r2SCAN meta-GGA gives Ti5Mo2Rh (Pbam) a (ρλ)_max (worst transport axis) of 21.1 ×10⁻¹⁶ Ω m² and a degree of transport spin polarisation of 14 %.
r2SCAN meta-GGA predicts that ScIn₅ (No. 65) has an occupation n_3d per Sc atom of 2.0, a centre of gravity of the occupied Sc 3d states with respect to the Fermi energy of -1.67 eV, an occupation n_5s per In atom of 1.2, a centre of gravity of the occupied In 5s states with respect to the Fermi energy of -5.19 eV, an occupation n_5p per In atom of 1.9 and a centre of gravity of the occupied In 5p states with respect to the Fermi energy of -3.47 eV.